InNi4U [No. 216] | DFT-LDA | density of states within about 0.4 eV of the Fermi energy 1.827 states/eV per atom
B8Fe6NiPt [No. 5] | DFT-LDA | density of states within about 0.4 eV of the Fermi energy 0.651 states/eV per atom | spin polarization near E_F -53.52 % | maximum spin magnetic moment on a single atom 1.270 Bohr magnetons
Al2NiPt [No. 119] | r2SCAN meta-GGA | density of states within about 0.4 eV of the Fermi energy 0.253 states/eV per atom
cubic CNb, W_{Nb}, 1/16 substitution | DFT-LDA | density of states within about 0.4 eV of the Fermi energy 0.377 states/eV per atom
Ir [No. 139], As_{Ir}, 1/36 substitution | HSE06 hybrid DFT | density of states within about 0.4 eV of the Fermi energy 0.705 states/eV per atom
Ta2Co [I4/mcm] | v2-sregTM | density of states within about 0.4 eV of the Fermi energy 0.911 states/eV per atom
PtSiGe [P4/mmm] | HSE06 hybrid DFT | density of states within about 0.4 eV of the Fermi energy 0.288 states/eV per atom
NiRhY4 [No. 15] | DFT (PBEsol) | density of states within about 0.4 eV of the Fermi energy 1.055 states/eV per atom